Calculated properties

cubic PbMoO<sub>3</sub> | WC | D(E) averaged from about 0.4 eV below to about 0.4 eV above E<sub>F</sub> 0.423 states/eV per atom
Ga<sub>7</sub>N<sub>2</sub>As<sub>3</sub>Sb<sub>2</sub> [R3m] | r²SCAN+rVV10 | D(E) averaged from about 0.4 eV below to about 0.4 eV above E<sub>F</sub> 0.122 states/eV per atom
Ba<sub>5</sub>YC<sub>6</sub> [C2/m], uniaxial ε_[010] = +1.5%, ε<sub>⊥</sub> = 0 | optB88-vdW | D(E) averaged from about 0.4 eV below to about 0.4 eV above E<sub>F</sub> 1.119 states/eV per atom
Cd2SSe [Fddd] | DFT (PBEsol) (remark: doubtful: it relaxed to a cell whose proportions differ from the given one's by over 8%) | D(E) averaged from about 0.4 eV below to about 0.4 eV above E<sub>F</sub> 0.265 states/eV per atom
Sn<sub>2</sub>Cr<sub>3</sub>Te<sub>8</sub> [C2/m] | WC | D(E) averaged from about 0.4 eV below to about 0.4 eV above E<sub>F</sub> 0.442 states/eV per atom | spin polarization near the Fermi level 20.53 % | largest local magnetic moment (spin contribution) 3.162 Bohr magnetons
Pt<sub>3</sub>TiTeSe<sub>7</sub> [Cm], under biaxial strain of +0.8% in the (001) plane | r²SCAN+D3(BJ) | D(E) averaged from about 0.4 eV below to about 0.4 eV above E<sub>F</sub> 0.181 states/eV per atom | strain energy per atom 0.581 meV atom⁻¹ | mean in-plane stress (negative in compression) 0.601 GPa
Fe<sub>2</sub>Pd<sub>3</sub> [Cmcm], parallel spins | DFT-LDA | D(E) averaged from about 0.4 eV below to about 0.4 eV above E<sub>F</sub> 0.920 states/eV per atom | spin polarization near the Fermi level -54.80 % | largest local magnetic moment (spin contribution) 2.858 Bohr magnetons
La2PdPtAl2N2 [P21/m], on the lattice of La2PdPtGa2N2 | DFT (PBEsol) | D(E) averaged from about 0.4 eV below to about 0.4 eV above E<sub>F</sub> 0.352 states/eV per atom